Calculations on a single adatom of Pd at a step of type A (square microfacet) on Co(0001) with RPBE yield a shortest distance to an Co atom at the bottom of the step of 2.58 Å, a Bader charge at the foot of the step of -0.31 e and an unsigned Hirshfeld atomic spin moment at the foot of the step of 0.34 Bohr magnetons.